Simulation summary

## bare W(110), reaction [C5H7N2]* + Mo(CO)6 → [C5H7N2]Mo(CO)5* + CO at a full inhibitor layer of 1,3-dimethylimidazol-2-ylidene (bound by IMe → C5H7N2* + ½ H2; 3.4 per nm²), 1.48 nm² cell
rev-vdW-DF2//r²SCAN+rVV10 results
remark: not checked against measurements; from a constrained structure, not a true saddle
transition-state energy referenced to the reactants at infinite separation: 3.17 eV
activation barrier from the adsorbed state: 3.62 eV

## clean Cu(111) surface, reaction Hf(OiPr)4 → C12H27HfO4* + H* (by C-H scission; Hf(OiPr)4 = tetraisopropoxohafnium) at a full inhibitor layer of aniline (bound by aniline → C6H6N* + ½ H2; 5.4 per nm²), less one molecule per cell,, 1.48 nm² cell
optB88-vdW//r²SCAN+rVV10 results
remark: not checked against measurements
transition-state energy referenced to the reactants at infinite separation: 0.77 eV
activation barrier from the adsorbed state: 1.97 eV
change in transition-state energy on inhibition, inhibited minus uninhibited, most favourable site on each surface: 1.47 eV
ΔE_rxn (separated reactants → adsorbed products): 0.38 eV

## amorphous Al2O3 with 7.2 OH per 100 Å² of surface, reaction Hf(OtBu)4 → Hf(OtBu)3* + OtBu* (Hf(OtBu)4 = tetrakis(tert-butoxo)hafnium), 2.22 nm² cell
r²SCAN+rVV10 results
remark: this method missed its lab check on barriers; one patch of a glass that a learned potential made; the saddle may be that of another motion; the slab has a lower form
transition-state energy referenced to the reactants at infinite separation: -1.37 eV

## OH-terminated SiO2(101) (α-cristobalite, single silanols, 4.9 OH nm⁻²), etch step (*O)3ZrF + HF(g) → (*O)2ZrF2···*OH (HF adding across the Zr-O back bond; Zr in place of the reacting Si atom), 1.63 nm² cell
rev-vdW-DF2//r²SCAN+rVV10 results
remark: r2SCAN+rVV10 missed its lab check on barriers; a lower path may exist
ΔE‡ measured from the separated reactants: -0.43 eV
reverse barrier: 0.36 eV